First-principles data

LDA predicts that HfIrCoAl (F-43m) has a calculated band gap E_g of 0.00 eV. HSE06 predicts that the (001) surface of Zr3NbBi (C2/m) (11.0 Å film) has a work function of 4.12 eV.